Computed values

Task: estimate the r²SCAN+rVV10 result for C2H5OH(ads) on clean Ag(111) (molecular adsorbate, areal density 0.87 nm⁻²).
Answer: distortion energy of the surface on adsorption 0.01 eV, adsorbate contribution to the deformation energy 0.01 eV, interaction energy between the deformed adsorbate and the deformed surface -0.57 eV and non-local van der Waals contribution to the adsorption energy -0.27 eV

Task: estimate the r²SCAN+rVV10 result for CF₂ adsorbed on low-cristobalite SiO₂(101) with a surface NH₂ density of 4.9 nm⁻² (molecular adsorbate, areal density 0.61 nm⁻²) (remark: the surface is metastable, as it has a lower form; at best metastable, as a reacted form is lower in r2SCAN+rVV10).
Answer: distortion energy of the surface on adsorption 0.57 eV, adsorbate contribution to the deformation energy 0.33 eV, interaction energy between the deformed adsorbate and the deformed surface -1.51 eV, non-local van der Waals contribution to the adsorption energy -0.15 eV, zero-point vibrational energy difference upon adsorption 0.07 eV and top harmonic vibrational wavenumber of the adsorbate 1116 cm^-1

Q: What does r²SCAN+rVV10 give for XeF₂ adsorbate on Si(111) with a complete Si–CH₃ termination layer (molecular adsorbate, areal density 0.87 nm⁻²) (remark: the gap nearly closes, so it's sensitive to the cell and method; at best metastable, as a reacted form is lower in r2SCAN+rVV10)?
A: The distortion energy of the surface on adsorption is 0.00 eV, the adsorbate contribution to the deformation energy is 0.00 eV, the interaction energy between the deformed adsorbate and the deformed surface is -0.23 eV, the non-local van der Waals contribution to the adsorption energy is -0.15 eV, the zero-point vibrational energy difference upon adsorption is 0.01 eV and the top harmonic vibrational wavenumber of the adsorbate is 538 cm^-1.

Task: estimate the r²SCAN+rVV10 result for WF₆ on the 2×1 Ge(100) surface, each dimer half SH- and half H-terminated, with the SH ends all on one side of the row (molecular adsorbate, areal density 0.78 nm⁻²) (remark: the gap nearly closes, so it's sensitive to the cell and method).
Answer: distortion energy of the surface on adsorption 0.02 eV, adsorbate contribution to the deformation energy 0.01 eV, interaction energy between the deformed adsorbate and the deformed surface -0.38 eV and non-local van der Waals contribution to the adsorption energy -0.25 eV

Task: estimate the r²SCAN+rVV10 result for WCl₅ adsorption on clean P6_3mc ZnO(101̄0) (molecular adsorbate, areal density 0.75 nm⁻²) (remark: a bond of the surface opens).
Answer: distortion energy of the surface on adsorption 4.74 eV, adsorbate contribution to the deformation energy 4.59 eV, interaction energy between the deformed adsorbate and the deformed surface -13.10 eV, non-local van der Waals contribution to the adsorption energy -0.68 eV, zero-point vibrational energy difference upon adsorption 0.04 eV and top harmonic vibrational wavenumber of the adsorbate 391 cm^-1

Task: estimate the r²SCAN+rVV10 result for SiH3(NiPr2) adsorbed on GaN(0001), with OH on three in four of the top Ga atoms and H2O on the rest (coverage 0.95 per nm², intact) (remark: the slab has an unscreened polarization field; the surface is metastable, as it has a lower form).
Answer: distortion energy of the surface on adsorption 0.02 eV, adsorbate contribution to the deformation energy 0.02 eV, interaction energy between the deformed adsorbate and the deformed surface -0.61 eV and non-local van der Waals contribution to the adsorption energy -0.40 eV

Q: What does r²SCAN+rVV10 give for SiH₃(NiPr₂) on the OH/H-terminated Si₀.₅Ge₀.₅(100) surface (OH on each dimer's Si, H on its Ge, on alternate sides of the row) (molecular adsorbate, areal density 0.82 nm⁻²) (remark: one random arrangement of the alloy)?
A: The distortion energy of the surface on adsorption is 0.22 eV, the adsorbate contribution to the deformation energy is 0.12 eV, the interaction energy between the deformed adsorbate and the deformed surface is -1.06 eV and the non-local van der Waals contribution to the adsorption energy is -0.46 eV.

Task: estimate the r²SCAN+rVV10 result for HNMe2 adsorbed on bare monoclinic WO3(001) (molecular adsorbate, areal density 0.92 nm⁻²).
Answer: distortion energy of the surface on adsorption 0.27 eV, adsorbate contribution to the deformation energy 0.07 eV, interaction energy between the deformed adsorbate and the deformed surface -2.00 eV and non-local van der Waals contribution to the adsorption energy -0.39 eV